First-principles data

MgMnO3 [No. 148] was studied in r2SCAN+U, with HSE06's ε∞, where its max. Gamma-point phonon frequency (incl. LO/TO splitting) equals 746 cm^-1 and its dielectric factor 1/ε∞ − 1/ε0 in the Fröhlich coupling equals 0.117.